Crystal; System; Method; Remark; O 1s binding energy shift in the initial-state approximation, relative to the O mean in the pristine film [eV]; Change in the atom's initial-state O 1s binding energy on introducing the defect [eV]
amorphous In-Zn-O with In:Zn = 1:2; "O atom (bonded to 2 In and 2 Zn; to 2 In and 1 Zn without the defect; 2.81 Å from the defect) at interstitial H (charge -1; as H on metal; nearest metals In at 1.9 Å, In at 2.0 Å, Zn at 2.8 Å, In at 2.9 Å and Zn at 3.1 Å)"; DFT (r2SCAN); "not checked against measurements; a learned potential made the glass; usually not the lowest form at this charge; without the cell's charged background, about 0.2 eV higher per unit of positive charge; with the core hole its sign may differ"; 0.12; 0.04
amorphous multicomponent oxide with In, Ga and Zn cations in a mole ratio of 3:1:1; "O atom (bonded to 1 In, 1 Ga and 1 Zn; 2.81 Å from the defect) at an O vacancy (charge 0; the missing O was bonded to 2 In and 2 Zn; nearest metals Zn at 1.5 Å, In at 1.9 Å, In at 2.3 Å, Zn at 2.3 Å and Zn at 3.5 Å)"; DFT (r2SCAN); "not checked against measurements; a learned potential made the glass; it may ionize in a larger cell; with the core hole its sign may differ"; -0.01; -0.01
amorphous In-Ga oxide (In:Ga = 1:2); "O atom (bonded to 1 In and 2 Ga; to 2 In and 1 Ga without the defect; 3.91 Å from the defect) at interstitial H (charge -1; as a hydroxyl; nearest metals Ga at 2.3 Å, In at 2.5 Å, In at 2.5 Å, In at 2.8 Å and Ga at 3.1 Å)"; DFT (r2SCAN); "not checked against measurements; a learned potential made the glass; metals trap two of the electrons, and in HSE06 such forms are almost never as stable as charge +1; includes a lasting rearrangement of the glass; without the cell's charged background, about 0.2 eV higher per unit of positive charge; with the core hole its sign may differ"; -0.59; -0.66
amorphous In-Ga oxide (In:Ga = 2:1); "O atom (bonded to 3 In and 1 Ga; 2.87 Å from the defect) at two interstitial H from a split H2 (charge 0; as one H on metal and a hydroxyl; the metals nearest to either H are In at 1.7 Å, Ga at 2.5 Å, In at 2.7 Å, In at 2.8 Å and In at 3.0 Å)"; DFT (r2SCAN); "not checked against measurements; a learned potential made the glass; with the core hole its sign may differ"; 0.30; -0.02
amorphous multicomponent oxide with In, Ga and Zn cations in a mole ratio of 2:1:3; "O atom (bonded to 1 In and 2 Zn; 3.00 Å from the defect) at an O vacancy (charge 0; the missing O was bonded to 2 In, 1 Ga and 1 Zn; nearest metals In at 1.7 Å, Zn at 1.9 Å, Ga at 2.1 Å, In at 2.7 Å and Zn at 3.7 Å)"; DFT (r2SCAN); "not checked against measurements; a learned potential made the glass; with the core hole its sign may differ"; -0.18; 0.15
amorphous multicomponent oxide with In, Ga and Zn cations in a mole ratio of 4:1:1; "O atom (bonded to 4 In; 2.82 Å from the defect) at an O vacancy holding one H (charge +1; as H on metal; the missing O was bonded to 2 In and 1 Ga; nearest metals Ga at 1.7 Å, In at 2.4 Å, In at 2.6 Å, In at 3.3 Å and In at 3.6 Å)"; DFT (r2SCAN); "not checked against measurements; a learned potential made the glass; without the cell's charged background, about 0.2 eV higher per unit of positive charge; with the core hole its sign may differ"; 0.07; -0.09
amorphous In-Ga-Zn oxide (In:Ga:Zn = 1:3:2); "O atom (bonded to 1 Ga and 2 Zn; 3.21 Å from the defect) at an O vacancy (charge +2; the missing O was bonded to 3 Ga; nearest metals Ga at 1.9 Å, Ga at 2.1 Å, Ga at 2.4 Å, Ga at 3.3 Å and Ga at 3.3 Å)"; DFT (r2SCAN); "not checked against measurements; a learned potential made the glass; includes a lasting rearrangement of the glass; without the cell's charged background, about 0.2 eV higher per unit of positive charge; with the core hole its sign may differ"; -0.23; 0.03
amorphous In-Ga-O with In:Ga = 1:5; "O atom (bonded to 4 Ga; to 3 Ga without the defect; 4.00 Å from the defect) at an O vacancy with one H 3.2 Å away (charge -1; as H on metal; the missing O was bonded to 3 Ga; the metals nearest to the vacant site are Ga at 1.6 Å, In at 1.8 Å, Ga at 2.1 Å, Ga at 3.1 Å and Ga at 3.4 Å)"; DFT (r2SCAN); "not checked against measurements; a learned potential made the glass; metals trap two of the electrons, and in HSE06 such forms are almost never as stable as charge +1; without the cell's charged background, about 0.2 eV higher per unit of positive charge; with the core hole its sign may differ"; 0.41; 0.51
amorphous Ga-Zn-O with Ga:Zn = 1:2; "O atom (bonded to 4 Zn; 2.98 Å from the defect) at an O vacancy holding one H (charge -1; as H on metal; the missing O was bonded to 1 Ga and 2 Zn; nearest metals Zn at 1.4 Å, Ga at 1.6 Å, Zn at 2.3 Å, Zn at 3.2 Å and Zn at 3.3 Å)"; DFT (r2SCAN); "not checked against measurements; a learned potential made the glass; metals trap two of the electrons, and in HSE06 such forms are almost never as stable as charge +1; without the cell's charged background, about 0.2 eV higher per unit of positive charge; with the core hole its sign may differ"; -0.08; -0.05
amorphous multicomponent oxide with In, Ga and Zn cations in a mole ratio of 2:3:1; "O atom (bonded to 2 In and 1 Ga; 3.92 Å from the defect) at interstitial H (charge -1; as a hydroxyl; nearest metals Ga at 2.4 Å, Zn at 2.6 Å, In at 2.8 Å, Ga at 3.0 Å and Ga at 3.1 Å)"; DFT (r2SCAN); "not checked against measurements; a learned potential made the glass; metals trap two of the electrons, and in HSE06 such forms are almost never as stable as charge +1; includes a lasting rearrangement of the glass; without the cell's charged background, about 0.2 eV higher per unit of positive charge; with the core hole its sign may differ"; -0.55; -0.25
amorphous Ga2O3 (a-Ga2O3); "O atom (bonded to 3 Ga; 3.67 Å from the defect) at an O vacancy (charge +2; the missing O was bonded to 3 Ga; nearest metals Ga at 1.9 Å, Ga at 1.9 Å, Ga at 2.0 Å, Ga at 3.1 Å and Ga at 3.2 Å)"; DFT (r2SCAN); "not checked against measurements; a learned potential made the glass; without the cell's charged background, about 0.2 eV higher per unit of positive charge; with the core hole its sign may differ"; 0.39; -0.03
amorphous multicomponent oxide with In, Ga and Zn cations in a mole ratio of 1:2:1; "O atom (bonded to 1 In and 2 Ga; 2.61 Å from the defect) at an O vacancy (charge +2; the missing O was bonded to 1 In, 1 Ga and 2 Zn; nearest metals Ga at 2.5 Å, In at 2.6 Å, Zn at 2.6 Å, Zn at 3.4 Å and Ga at 3.5 Å)"; DFT (r2SCAN); "not checked against measurements; a learned potential made the glass; without the cell's charged background, about 0.2 eV higher per unit of positive charge; with the core hole its sign may differ"; 0.41; 0.40
amorphous multicomponent oxide with In, Ga and Zn cations in a mole ratio of 5:1:6; "O atom (bonded to 4 Zn; 2.83 Å from the defect) at interstitial H (charge -1; as a hydroxyl; nearest metals Zn at 2.3 Å, Zn at 2.4 Å, Zn at 2.5 Å, In at 2.5 Å and Zn at 2.8 Å)"; DFT (r2SCAN); "not checked against measurements; a learned potential made the glass; it may ionize in a larger cell; metals trap two of the electrons, and in HSE06 such forms are almost never as stable as charge +1; without the cell's charged background, about 0.2 eV higher per unit of positive charge; with the core hole its sign may differ"; 0.11; -0.28
amorphous In-Ga oxide (In:Ga = 3:1); "O atom (bonded to 3 In; 2.64 Å from the defect) at interstitial H (charge +1; as a hydroxyl; nearest metals Ga at 2.5 Å, In at 2.6 Å, In at 2.9 Å, In at 3.0 Å and In at 3.1 Å)"; DFT (r2SCAN); "not checked against measurements; a learned potential made the glass; without the cell's charged background, about 0.2 eV higher per unit of positive charge; with the core hole its sign may differ"; 0.21; 0.19
amorphous multicomponent oxide with In, Ga and Zn cations in a mole ratio of 1:4:1; "O atom (bonded to 3 Ga; 3.94 Å from the defect) at an O vacancy holding two H (charge +2; as one H on metal and a hydroxyl; the missing O was bonded to 1 In, 1 Ga and 1 Zn; nearest metals Ga at 2.1 Å, Zn at 2.2 Å, In at 2.7 Å, Ga at 2.8 Å and Zn at 3.1 Å)"; DFT (r2SCAN); "not checked against measurements; a learned potential made the glass; without the cell's charged background, about 0.2 eV higher per unit of positive charge; with the core hole its sign may differ"; 0.43; 0.17
amorphous In-Ga-Zn oxide (In:Ga:Zn = 1:3:6); "O atom (bonded to 3 Zn; 3.06 Å from the defect) at an O vacancy (charge +2; the missing O was bonded to 1 In and 3 Zn; nearest metals Zn at 2.0 Å, Zn at 2.0 Å, In at 2.4 Å, Zn at 2.5 Å and Zn at 2.9 Å)"; DFT (r2SCAN); "not checked against measurements; a learned potential made the glass; without the cell's charged background, about 0.2 eV higher per unit of positive charge; with the core hole its sign may differ"; -0.66; -0.06
amorphous multicomponent oxide with In, Ga and Zn cations in a mole ratio of 2:1:1; "O atom (bonded to 3 In and 1 Zn; 3.45 Å from the defect) at an O vacancy (charge 0; the missing O was bonded to 3 In and 1 Zn; nearest metals Zn at 1.5 Å, In at 2.1 Å, In at 2.1 Å, In at 2.6 Å and In at 3.5 Å)"; DFT (r2SCAN); "not checked against measurements; a learned potential made the glass; it may ionize in a larger cell; with the core hole its sign may differ"; 0.12; 0.01
amorphous InGaZnO4 cooled from the melt at 270 K/ps; "O atom (bonded to 1 In, 2 Ga and 1 Zn; 3.05 Å from the defect) at an O vacancy with one H 2.7 Å away (charge -1; as H on metal; the missing O was bonded to 1 In, 1 Ga and 1 Zn; the metals nearest to the vacant site are In at 1.3 Å, Ga at 1.6 Å, Zn at 2.7 Å, In at 3.1 Å and Ga at 3.4 Å)"; DFT (r2SCAN); "not checked against measurements; a learned potential made the glass; metals trap two of the electrons, and in HSE06 such forms are almost never as stable as charge +1; without the cell's charged background, about 0.2 eV higher per unit of positive charge; with the core hole its sign may differ"; 0.40; 0.03
amorphous In-Ga-Zn oxide (In:Ga:Zn = 3:2:1); "O atom (bonded to 2 In, 1 Ga and 1 Zn; 3.98 Å from the defect) at interstitial H (charge +1; as a hydroxyl; nearest metals Ga at 2.2 Å, Ga at 2.4 Å, Zn at 2.5 Å, In at 3.0 Å and In at 3.0 Å)"; DFT (r2SCAN); "not checked against measurements; a learned potential made the glass; without the cell's charged background, about 0.2 eV higher per unit of positive charge; with the core hole its sign may differ"; 0.28; 0.44
amorphous In2O3 (a-In2O3); "O atom (bonded to 4 In; 3.13 Å from the defect) at interstitial H (charge -1; as a hydroxyl; nearest metals In at 2.3 Å, In at 2.6 Å, In at 2.7 Å, In at 2.9 Å and In at 3.0 Å)"; DFT (r2SCAN); "not checked against measurements; a learned potential made the glass; metals trap two of the electrons, and in HSE06 such forms are almost never as stable as charge +1; includes a lasting rearrangement of the glass; without the cell's charged background, about 0.2 eV higher per unit of positive charge; with the core hole its sign may differ"; 0.09; 0.25
amorphous multicomponent oxide with In, Ga and Zn cations in a mole ratio of 1:1:2; "O atom (bonded to 2 Ga and 1 Zn; 2.82 Å from the defect) at an O vacancy holding one H (charge +1; as H on metal; the missing O was bonded to 2 Ga and 1 Zn; nearest metals Ga at 1.8 Å, Zn at 2.2 Å, Ga at 2.9 Å, Zn at 3.1 Å and Zn at 3.2 Å)"; DFT (r2SCAN); "not checked against measurements; a learned potential made the glass; includes a lasting rearrangement of the glass; without the cell's charged background, about 0.2 eV higher per unit of positive charge; with the core hole its sign may differ"; 0.44; -0.13
amorphous In-Zn-O with In:Zn = 5:1; "O atom (bonded to 3 In and 1 Zn; 3.72 Å from the defect) at an O vacancy (charge +2; the missing O was bonded to 3 In; nearest metals In at 1.9 Å, In at 2.0 Å, In at 2.2 Å, In at 3.7 Å and In at 3.9 Å)"; DFT (r2SCAN); "not checked against measurements; a learned potential made the glass; without the cell's charged background, about 0.2 eV higher per unit of positive charge; with the core hole its sign may differ"; -0.12; -0.15
amorphous Ga-Zn-O with Ga:Zn = 5:1; "O atom (bonded to 2 Ga and 1 Zn; 3.44 Å from the defect) at interstitial H (charge -1; as a hydroxyl; nearest metals Zn at 2.5 Å, Ga at 2.5 Å, Ga at 2.6 Å, Ga at 2.6 Å and Ga at 2.8 Å)"; DFT (r2SCAN); "not checked against measurements; a learned potential made the glass; metals trap two of the electrons; without the cell's charged background, about 0.2 eV higher per unit of positive charge; with the core hole its sign may differ"; -0.46; 0.05
amorphous multicomponent oxide with In, Ga and Zn cations in a mole ratio of 10:1:1; "O atom (bonded to 4 In; 2.99 Å from the defect) at interstitial H (charge -1; as H on metal; nearest metals Zn at 1.8 Å, In at 1.9 Å, In at 2.9 Å, In at 3.3 Å and In at 3.4 Å)"; DFT (r2SCAN); "not checked against measurements; a learned potential made the glass; the structure isn't a minimum in HSE06; usually not the lowest form at this charge; without the cell's charged background, about 0.2 eV higher per unit of positive charge; with the core hole its sign may differ"; -0.01; 0.12
amorphous multicomponent oxide with In, Ga and Zn cations in a mole ratio of 4:2:3; "O atom (bonded to 1 In, 1 Ga and 1 Zn; 3.58 Å from the defect) at an O vacancy holding one H (charge -1; as H on metal; the missing O was bonded to 2 In and 2 Zn; nearest metals In at 1.7 Å, In at 2.1 Å, Zn at 2.3 Å, Zn at 2.3 Å and In at 3.2 Å)"; DFT (r2SCAN); "not checked against measurements; a learned potential made the glass; metals trap two of the electrons, and in HSE06 such forms are almost never as stable as charge +1; without the cell's charged background, about 0.2 eV higher per unit of positive charge; with the core hole its sign may differ"; -0.24; -0.27
amorphous Ga-Zn oxide (Ga:Zn = 1:5); "O atom (bonded to 4 Zn; 2.81 Å from the defect) at an O vacancy (charge +2; the missing O was bonded to 5 Zn; nearest metals Zn at 2.3 Å, Zn at 2.3 Å, Zn at 2.4 Å, Zn at 2.6 Å and Zn at 2.7 Å)"; DFT (r2SCAN); "not checked against measurements; a learned potential made the glass; includes a lasting rearrangement of the glass; without the cell's charged background, about 0.2 eV higher per unit of positive charge; with the core hole its sign may differ"; 0.12; 0.22
amorphous multicomponent oxide with In, Ga and Zn cations in a mole ratio of 5:1:3; "O atom (bonded to 2 In, 1 Ga and 1 Zn; 2.97 Å from the defect) at an O vacancy with one H 3.0 Å away (charge -1; as H on metal; the missing O was bonded to 1 Ga and 2 Zn; the metals nearest to the vacant site are Ga at 1.6 Å, Zn at 1.7 Å, Zn at 2.0 Å, Zn at 3.0 Å and Zn at 3.2 Å)"; DFT (r2SCAN); "not checked against measurements; a learned potential made the glass; it may ionize in a larger cell; metals trap two of the electrons, and in HSE06 such forms are almost never as stable as charge +1; without the cell's charged background, about 0.2 eV higher per unit of positive charge; with the core hole its sign may differ"; 0.24; -0.14
amorphous In-Zn-O with In:Zn = 2:1; "O atom (bonded to 2 In and 1 Zn; 2.69 Å from the defect) at an O vacancy with one H 2.5 Å away (charge -1; as H on metal; the missing O was bonded to 4 In; the metals nearest to the vacant site are In at 1.6 Å, In at 1.9 Å, In at 2.4 Å, In at 2.6 Å and Zn at 3.6 Å)"; DFT (r2SCAN); "not checked against measurements; a learned potential made the glass; it may ionize in a larger cell; metals trap two of the electrons, and in HSE06 such forms are almost never as stable as charge +1; without the cell's charged background, about 0.2 eV higher per unit of positive charge; with the core hole its sign may differ"; -0.44; -0.26
amorphous In-Zn oxide (In:Zn = 1:3); "O atom (bonded to 1 In and 2 Zn; to 1 In and 3 Zn without the defect; 2.91 Å from the defect) at interstitial H (charge -1; as a hydroxyl; nearest metals Zn at 2.2 Å, Zn at 2.4 Å, Zn at 2.5 Å, Zn at 2.5 Å and Zn at 2.6 Å)"; DFT (r2SCAN); "not checked against measurements; a learned potential made the glass; it may ionize in a larger cell; metals trap two of the electrons, and in HSE06 such forms are almost never as stable as charge +1; without the cell's charged background, about 0.2 eV higher per unit of positive charge; with the core hole its sign may differ"; -0.25; -0.70
amorphous In-Zn oxide (In:Zn = 1:5); "O atom (bonded to 4 Zn; 3.68 Å from the defect) at interstitial H (charge +1; as a hydroxyl; nearest metals In at 2.5 Å, Zn at 2.5 Å, Zn at 2.6 Å, Zn at 2.8 Å and Zn at 2.8 Å)"; DFT (r2SCAN); "not checked against measurements; a learned potential made the glass; includes a lasting rearrangement of the glass; without the cell's charged background, about 0.2 eV higher per unit of positive charge; with the core hole its sign may differ"; -0.50; -0.01
amorphous Ga-Zn-O with Ga:Zn = 1:1; "O atom (bonded to 2 Ga and 1 Zn; 3.30 Å from the defect) at interstitial H (charge -1; as H on metal; nearest metals Ga at 1.6 Å, Ga at 2.5 Å, Zn at 2.7 Å, Ga at 2.8 Å and Zn at 3.0 Å)"; DFT (r2SCAN); "not checked against measurements; a learned potential made the glass; usually not the lowest form at this charge; includes a lasting rearrangement of the glass; without the cell's charged background, about 0.2 eV higher per unit of positive charge; with the core hole its sign may differ"; -0.17; -0.12
amorphous In-Ga oxide (In:Ga = 1:1); "O atom (bonded to 2 In and 1 Ga; to 2 In and 2 Ga without the defect; 3.74 Å from the defect) at interstitial H (charge -1; as H on metal; nearest metals In at 1.8 Å, In at 2.0 Å, Ga at 3.1 Å, Ga at 3.5 Å and Ga at 3.7 Å)"; DFT (r2SCAN); "not checked against measurements; a learned potential made the glass; usually not the lowest form at this charge; without the cell's charged background, about 0.2 eV higher per unit of positive charge; with the core hole its sign may differ"; 0.09; -0.06